First-principles data

| compound | symmetry | case | functional | result |
|---|---|---|---|---|
| Sc4AsSe3 | #65 | -1.5% strain applied along the [010] axis | WC | N(E) within ~0.2 eV of EF 0.500 states/eV per atom |
| Ag2CuSn | #225 | pressurized to 4 GPa | DFT-PBEsol | N(E) within ~0.2 eV of EF 0.223 states/eV per atom; average electron speed at the Fermi level 11.63 10⁵ m/s |
| CoN | #216 | biaxially strained by +2% in the (110) plane, cell otherwise fixed | v2-sregTM | N(E) within ~0.2 eV of EF 0.778 states/eV per atom; average electron speed at the Fermi level 4.653 10⁵ m/s |
| LaAuO3 | Pm-3m | - | DFT-PBEsol | N(E) within ~0.2 eV of EF 0.152 states/eV per atom |
| ordered Zr0.5Ti0.5N | #12 | -4.5% strain applied along the [100] axis | MS2 | N(E) within ~0.2 eV of EF 0.368 states/eV per atom |
| Nb2Mo5 | #12 | biaxially strained by +3% in the (001) plane, cell otherwise fixed | DFT-PBEsol | N(E) within ~0.2 eV of EF 0.542 states/eV per atom; E(ε) − E(0) 48.76 meV/atom; mean in-plane stress σ∥ (positive = tensile) 15.33 GPa |
| Mg2HfAu2Ga2 | #166 | - | LDA (VWN) | N(E) within ~0.2 eV of EF 0.389 states/eV per atom |
| Ru9Pt | #187 | pressurized to 5 GPa | DFT (r2SCAN) | N(E) within ~0.2 eV of EF 0.832 states/eV per atom |